First-principles data

In vacancy near the interface of pseudomorphic In₀.₅Ga₀.₅As on InP(001), in the InP, 0.8 Å away from interface 1, site bonded to 2 arsenic and 2 phosphorus atoms by HSE06 hybrid DFT (remark: one site in one model) -> net spin moment (charge state -2) 1 μB, shortest distance across the vacancy, P-P (charge state -2) 3.67 Å, largest Hirshfeld spin of one atom, on As (charge state -2) 0.28 μB
Zr segregated at the Σ7 (321)[-111] symmetric tilt grain boundary in fcc Rh, solute swapped for a Rh atom 3.4 Å from the plane of the boundary, one per 0.81 nm² of boundary area by r2SCAN meta-GGA (remark: this method missed its lab check) -> segregation energy from a substitutional site in bulk Rh (negative if bound) -0.13 eV
amorphous In-Zn oxide (In:Zn = 1:3), mean spectrum of 8 random O atoms, defect-free, quenched sample 5, 1 eV broadening, energy scale calibrated to ZnO's measured peak by r²SCAN with a full core hole (remark: such values missed their lab check; a learned potential made the glass) -> onset of the O K-edge absorption (where the cross-section reaches 0.25 Mb) 531.89 eV, centroid of the O K-edge absorption (over 528 to 548 eV) 538.56 eV, peak energy of the O K-edge absorption (the only peak) 534.2 eV
the reaction Hf(CH3O)(MeCp)2(CH3)(g) + SiH4(g) → HfSi(s) + 2 cyclo[C(CH2)CHCHCHCH](g) + HCHO(g) + 3 H2(g) + CH4(g) by r²SCAN+rVV10//rev-vdW-DF2 (remark: this method missed its lab check, putting depositions too far uphill) -> electronic reaction energy 5.55 eV, reaction free energy with each gas at 1 bar (200 °C) 1.86 eV, reaction free energy with each gas at 1 bar (300 °C) 1.19 eV, reaction free energy with each gas at 1 bar (400 °C) 0.53 eV
splitting of surface-bound SiH₃CH₃ into adsorbed SiH₂CH₃ and one hydrogen adatom on the silicon-terminated (110) face of Mo₃Si precovered with 17.0 oxygen atoms per square nanometer, simulation cell of 1.35 nm² in the surface plane by RPBE//rev-vdW-DF2 (remark: the surface itself rearranges; the layer rearranges into a lower form than its reference; it may split as it lands; the layer has a lower arrangement that the search missed; counts from the reactant's rearranged layer; the top may be too high, as its layer is in a higher form than the reactant's; the search may have missed a lower arrangement of the layer; may include a further rebuilding of the surface) -> activation barrier from the adsorbed reactant 1.55 eV
freestanding (0001)-oriented α-Al₂O₃ (corundum structure, R-3c) film 7 cation layers thick, indexed on a 4.8 × 4.8 × 13.0 Å cell, 2×2 cell, bare, doped with 2 N for O and 1 O vacancy per 78 Å² cell, dopants in the second cation layer by LDA on r²SCAN+rVV10 geometries (remark: the same calculation in r2SCAN+rVV10 missed its lab check; includes a move of the O vacancy to the surface) -> segregation energy from the film's middle (negative if favorable) -1.016 eV per N
wurtzite Al₀.₆₇Sc₀.₃₃N(0001) film sandwiched between two Mo(110) electrodes under short-circuit boundary conditions, 8 cation planes thick, ordered alloy with zigzag chains of the rarer cation, bcc Mo strained to fit the film, abrupt single-domain model, polarized from bottom to top, with one N vacancy in the outermost layer at the bottom interface, one per 83 Å², neutral cell by r²SCAN+rVV10 (remark: not checked against measurements) -> distance from the emptied site to the nearest Sc (after relaxation) 1.99 Å, distance from the emptied site to the nearest N (after relaxation) 2.92 Å, distance from the emptied site to the nearest Mo (after relaxation) 1.98 Å, distance from the emptied site to the nearest Al (after relaxation) 1.84 Å
interstitial-type H defect near the boundary of non-crystalline HfO₂ on non-crystalline SiO₂, 1.8 Å inside a-HfO₂ from interface 1, coordinated by 1 O (q = +1) or 2 Hf (q = -1) by r2SCAN meta-GGA (remark: one site in one model; shallow levels aren't counted; its depth differs with its charge) -> stable charge with the Fermi level at the VBM of amorphous HfO2 1 e, stable charge with the Fermi level at the CBM of amorphous HfO2 -1 e
amorphous oxide with a metal composition of In:Ga:Zn = 1:3:2, Zn atom (neighbours O at 1.93, 1.94 and 2.05 Å; H at 1.62 Å; nearest metal Ga at 3.11 Å; 1.62 Å from the defect) at an O vacancy holding one H (charge -1; as H on metal; the missing O was bonded to 2 Ga and 1 Zn; nearest metals Ga at 1.5 Å, Ga at 1.7 Å, Zn at 2.3 Å, Ga at 3.2 Å and Ga at 3.3 Å) by LAK ΔSCF on r²SCAN geometries (remark: not checked against measurements; a learned potential made the glass; metals trap two of the electrons, and in HSE06 such forms are almost never as stable as charge +1; without the cell's charged background, about 0.2 eV higher per unit of positive charge) -> core-level Zn 2p binding-energy shift (relative to its element's mean in the defect-free film) -0.27 eV
amorphous InGaZnO4, O atom (neighbours Ga at 1.84 Å (which has 4 O), Zn at 1.91 Å (4 O), Zn at 1.91 Å (4 O); 3.47 Å from the defect) at an O vacancy with one H 4.1 Å away (charge -1; as H on metal; the missing O was bonded to 2 Ga and 1 Zn; the metals nearest to the vacant site are In at 2.0 Å, In at 2.1 Å, In at 2.4 Å, Ga at 2.8 Å and Ga at 3.5 Å) by r²SCAN ΔSCF (remark: not checked against measurements; a learned potential made the glass; it may ionize in a larger cell; metals trap two of the electrons, and in HSE06 such forms are almost never as stable as charge +1; without the cell's charged background, about 0.2 eV higher per unit of positive charge) -> core-level O 1s binding-energy shift (relative to its element's mean in the defect-free film) -0.46 eV
Ag(C₃H₄N₂)(OH)(aq) + C₃H₃N₂⁻ = Ag(C₃H₃N₂)₂⁻ + H₂O, ligand, in any protonation state: imidazole by r²SCAN-D4/SMD//B3LYP-D4 with 12 explicit outer waters (remark: the same calculation in ωB97M-V/SMD missed its lab check; the method's mean absolute error on like measurements is 2.9 log units) -> log10 of the binding constant at 25 °C 4.6
V_O decorated with 2 F near the interface between SiO₂ and the (11-20) face of 4H-SiC, 0.6 Å into the a-SiO₂ from interface 1 by r2SCAN meta-GGA (remark: one site in one model; shallow levels aren't counted) -> stable charge across the gap of 4H-SiC 0.00 e
B at the coincidence interface of Cu(111) with Al-terminated α-Al2O3(0001), one solute atom per 0.72 nm², matched at 13:4 surface cells, rotated by 13.9°, Al2O3 strained by -4.2% and -4.2% by DFT (PBEsol) (remark: not checked against measurements; an idealized interface, with no sites tried inside the Al2O3; the cell's two interfaces act on each other across the thin layer; a lower, rearranged form isn't counted) -> segregation energy from an interstitial site in bulk Cu (negative if bound) (most stable site) -2.82 eV
HN(CH₃)₂/D0_23-ZrAl₃(110) (Al-terminated) by RPBE//rev-vdW-DF2 (remark: the same calculation in rev-vdW-DF2 missed its lab check on binding energies) -> harmonic free energy of adsorption at 10 Pa (200 °C) 0.66 eV, harmonic free energy of adsorption at 10 Pa (300 °C) 0.90 eV, harmonic free energy of adsorption at 10 Pa (400 °C) 1.15 eV
Ru-decorated Σ11 (332)[1-10] STGB of FCC Cu, on Cu sites, solute coverage 0.83 atoms/nm² by r2SCAN meta-GGA -> shortest Ru-Cu distance 2.53 Å, Bader charge of the Ru solute -0.20 e, expansion normal to the boundary, relative to the clean one 0.00 Å
gaseous TeOF4, name: tetrafluorooxotellurium by binary-encounter-Bethe (BEB) theory on Hartree-Fock orbitals with an ωB97M-V threshold (remark: this method missed its lab check) -> peak total electron-impact ionization cross section 8.03 Å²
bare tetragonal SrTiO3(001), SrO-ended, ordered monolayer of the carboxylic acid C19H38O2 (R-COOH → RCOO* + H*, R = octadecyl, H* on a surface anion), 3.3 molecules per nm², 1 per cell by rev-vdW-DF2 -> number of gauche bonds in the tails 0 per cell, mean number of bonds to the surface 4 per molecule, mean bond length from the molecule's O to the surface's Sr 2.69 Å
amorphous Al₂O₃ on an amorphous InGaZnO₄ substrate, O atom (bonded to 3 Al at 1.79 to 1.94 Å; 2.8 Å from the defect's centre; 4.5 Å into the amorphous Al2O3 from the interface) at an O vacancy with added N (charge -1; 2.6 Å into the amorphous Al2O3 from the interface) in a stack by HSE06 ΔSCF (remark: atoms' shifts narrowly missed their lab check; one small model of the interface; includes a wider rearrangement of the stack) -> core-level O 1s binding-energy shift (relative to the mean line inside the amorphous Al2O3 without the defect) -0.18 eV
a 4-atom Fe cluster on monolayer MoSe2, lowest form found, unreacted with the surface by r²SCAN+rVV10 (remark: this method missed its lab check; rests on an intact structure that is metastable against reacting with the surface) -> binding energy per atom against isolated adatoms (positive if bound) 0.84 eV, energy to detach one atom as an isolated adatom 1.71 eV, energy per atom relative to the bulk metal 2.38 eV, binding energy per atom against free atoms (positive if bound) 2.50 eV, energy to split into adsorbed clusters of 2 and 2 atoms 2.68 eV
amorphous indium zinc oxide with an atomic In:Zn ratio of 1:2, O atom (neighbours Zn at 1.97 Å (which has 4 O), Zn at 2.01 Å (4 O), In at 2.09 Å (5 O), In at 2.24 Å (5 O); 2.53 Å from the defect) at an O vacancy with one H 2.4 Å away (charge -1; as H on metal; the missing O was bonded to 2 In and 2 Zn; the metals nearest to the vacant site are In at 1.8 Å, Zn at 2.2 Å, In at 2.4 Å, Zn at 2.4 Å and Zn at 3.5 Å) by HSE06 ΔSCF on r²SCAN geometries (remark: not checked against measurements; a learned potential made the glass; it may ionize in a larger cell; metals trap two of the electrons, and in HSE06 such forms are almost never as stable as charge +1; without the cell's charged background, about 0.2 eV higher per unit of positive charge) -> core-level O 1s binding-energy shift (relative to its element's mean in the defect-free film) 0.32 eV
HfS2 (P-3m1) with Re on 4.17% of the Hf sites (6.2×10²⁰ cm⁻³), bulk layered crystal, periodic array of neutral dopants, at the undoped r2SCAN+rVV10 lattice, no spin-orbit coupling by LAK on r²SCAN+rVV10 geometries (remark: not checked against measurements) -> magnetic moment per dopant 3 μB, magnetic moment on Re 2.32 μB, magnetic moment on Re's neighbors 0.16 μB
Zr in place of one Ir atom 3.5 Å below the Si-terminated IrSi(011) surface, axes b < a < c by RPBE on rescaled rev-vdW-DF2 geometries (remark: the same calculation in rev-vdW-DF2 missed its lab check on pure metals; a whole plane shifted sideways, so it may depend on the slab's size) -> substitution energy (Zr taken from solid Zr, Ir returned to solid Ir) 0.18 eV
second transition state (TS2) for breaking the Si-N bond of the Si3N4 model cluster Si(NH₂)₂F-N(SiH₃)₂ with H₂PO₄⁻(aq), 3 further explicit waters, etchant at 1 mol/L, associative path; at this point: H transfer by ωB97M-V/SMD//B3LYP-D4 -> Si-N Wiberg bond order (bond to the leaving group) 0.78, intrinsic atomic orbital charge on the central Si 1.82 e, intrinsic atomic orbital charge on the leaving N -1.30 e
zinc-blende ZnS in F-43m, no. 216, migration of the Cu_Zn–V_Zn pair, path: the lowest for long-range travel, charge -2 by r2SCAN meta-GGA (remark: a rival form or path lies close; a doubtful electronic state; not checked against measurements) -> migration barrier at a hydrostatic volume change of -1.5% 1.265 eV, migration barrier at a hydrostatic volume change of +1.5% 1.312 eV, migration barrier at +2% biaxial strain in the (001) plane in the most favourable orientation 1.155 eV, migration barrier at -1% strain under uniaxial stress along [110] in the most favourable orientation 1.277 eV, migration barrier at +1% strain under uniaxial stress along [110] in the most favourable orientation 1.275 eV